Calculations on Cu4CoSr [P-6m2] with DFT-PBEsol yield a volume of 15 Å³/atom. With DFT-PBEsol, we obtain for Ca4ZnO5 [I4] (+1% biaxial strain in the (001) plane) an energy relative to the unstrained cell of 1.811 meV/atom and a mean in-plane stress, positive in tension of 2.466 GPa. With HSE12, we obtain for MgLi2GeTe4 [I-4] a volume of 31 Å³/atom. With EAM (force field), we obtain for Co4NiAl3 [P4mm] (+1.12% shear strain between [001] and [100]) (remark: doubtful: it relaxed to a cell whose proportions differ from the given one's by over 8%) an energy relative to the unstrained cell of 0.649 meV/atom and a shear stress of 1.576 GPa. With hybrid DFT (HSE06), we obtain for Pd2Co3Ge3 [P3m1] (on the lattice of Co3Pd2Ni3) a calculated band gap of 0.0 eV. Calculations on Rb2I3BrF2 [Cmcm] (Amm2 order with 50% unlike pairs) with SOGGA yield an electron effective mass of 0.38 m_e. Calculations on MnCr4AgSe8 [F-43m] (-0.8% biaxial strain in the (001) plane) with v2-sregTM yield a density of states within about 0.4 eV of the Fermi level of 0.248 states/eV per atom, a spin polarisation near the Fermi level of 86.31 % and a largest spin moment on one atom of 4.081 μB. Calculations on V2LiNaSe3S [C2/m] (+1.5% biaxial strain in the (001) plane) with DFT-PBEsol yield an energy relative to the unstrained cell of 3.516 meV/atom and a mean in-plane stress, positive in tension of 2.171 GPa.